Task: estimate the r2SCAN+rVV10 result for SnSO4 (Pnma).
Answer: shear modulus G 16.5 GPa, Young modulus 41.7 GPa, Poisson's ratio (μ) 0.26, crystal density 4.31 g/cm^3, bulk modulus of elasticity 26.4 GPa and A^U 0.82
In the lab, SnSO4 (Pnma) shows a density of 4.15 g/cm³ (experimental, not X-ray).

Task: estimate the r2SCAN+rVV10 result for (NH4)4(HTeOF3)(HTeSO5F3)(SO4) (P1).
Answer: shear modulus G 10.5 GPa, Young modulus 27.8 GPa, Poisson's ratio (μ) 0.32, crystal density 2.72 g/cm^3, bulk modulus of elasticity 24.7 GPa and A^U 0.39

Task: estimate the r²SCAN result for Sc5Rh6Cu (Immm).
Answer: shear modulus G 60.0 GPa, Young modulus 159 GPa, Poisson's ratio (μ) 0.33, crystal density 7.94 g/cm^3, bulk modulus of elasticity 155 GPa and A^U 0.02

Task: estimate the r2SCAN+rVV10 result for C20H18F4N2NiO6 (P-1).
Answer: shear modulus G 5.8 GPa, Young modulus 15.6 GPa, Poisson's ratio (μ) 0.34, crystal density 1.71 g/cm^3, bulk modulus of elasticity 12.5 GPa and A^U 8.8

Q: What does r²SCAN give for Sc2MgCoC (P4/mmm)?
A: The shear modulus G is 72.6 GPa, the Young modulus is 177 GPa, the Poisson's ratio (μ) is 0.22, the crystal density is 3.86 g/cm^3, the bulk modulus of elasticity is 104 GPa and the A^U is 0.81.

Q: What does r2SCAN+rVV10 give for AgAuAl2Te4 (I-42m)?
A: The shear modulus G is 16.7 GPa, the Young modulus is 45.4 GPa, the Poisson's ratio (μ) is 0.36, the crystal density is 6.03 g/cm^3, the bulk modulus of elasticity is 54.5 GPa and the A^U is 0.72.

Task: estimate the r²SCAN result for RuIr5Ga4 (P4/mmm).
Answer: shear modulus G 101 GPa, Young modulus 268 GPa, Poisson's ratio (μ) 0.33, crystal density 16 g/cm^3, bulk modulus of elasticity 260 GPa and A^U 0.74

Task: estimate the r²SCAN result for MgSn(AsO4)2 (C2/m).
Answer: shear modulus G 52.9 GPa, Young modulus 130 GPa, Poisson's ratio (μ) 0.22, crystal density 4.75 g/cm^3, bulk modulus of elasticity 69.8 GPa and A^U 0.91

Task: estimate the r²SCAN result for yttrium aluminum garnet (Y3Al5O12).
Answer: shear modulus G 113 GPa, Young modulus 283 GPa, Poisson's ratio (μ) 0.25, crystal density 4.55 g/cm^3, bulk modulus of elasticity 187 GPa and A^U 0.00
In experiments on it, the shear modulus is 112 GPa (garnet, single crystal, average from measured elastic constants, Brillouin scattering), the Young's modulus is 283 GPa (garnet), the Poisson's ratio is 0.25 (garnet, single crystal, average from measured elastic constants, Brillouin scattering), the density is 4.55 g/cm³ (garnet, specific gravity) and the bulk modulus is 186 GPa (garnet).

Q: What does r²SCAN give for AgZn2MnS4 (I-42m)?
A: The shear modulus G is 18.1 GPa, the Young modulus is 50.0 GPa, the Poisson's ratio (μ) is 0.38, the crystal density is 4.26 g/cm^3, the bulk modulus of elasticity is 69.7 GPa and the A^U is 1.9.

Task: estimate the r²SCAN result for GdFe6Sn6 (Cmcm).
Answer: shear modulus G 63.8 GPa, Young modulus 158 GPa, Poisson's ratio (μ) 0.24, crystal density 8.69 g/cm^3, bulk modulus of elasticity 101 GPa and A^U 0.25

Task: estimate the r²SCAN result for Pt3CuGa (C2/c).
Answer: shear modulus G 45.6 GPa, Young modulus 128 GPa, Poisson's ratio (μ) 0.40, crystal density 16.7 g/cm^3, bulk modulus of elasticity 213 GPa and A^U 9.2

Q: What does r²SCAN give for MgRh6GeAs3 (P-6m2)?
A: The shear modulus G is 60.6 GPa, the Young modulus is 165 GPa, the Poisson's ratio (μ) is 0.36, the crystal density is 9.39 g/cm^3, the bulk modulus of elasticity is 191 GPa and the A^U is 0.25.

Q: What does r²SCAN give for Pd2AuIn4 (R-3m)?
A: The shear modulus G is 13.9 GPa, the Young modulus is 39.6 GPa, the Poisson's ratio (μ) is 0.43, the crystal density is 9.55 g/cm^3, the bulk modulus of elasticity is 87.8 GPa and the A^U is 9.2.

Task: estimate the r²SCAN result for LaCoRhSn2 (P4/nmm).
Answer: shear modulus G 41.9 GPa, Young modulus 110 GPa, Poisson's ratio (μ) 0.31, crystal density 8.48 g/cm^3, bulk modulus of elasticity 96.3 GPa and A^U 0.19

Task: estimate the r²SCAN result for Cu3ZnTe4 (P-43m).
Answer: shear modulus G 9.7 GPa, Young modulus 26.9 GPa, Poisson's ratio (μ) 0.38, crystal density 6.62 g/cm^3, bulk modulus of elasticity 37.6 GPa and A^U 1.5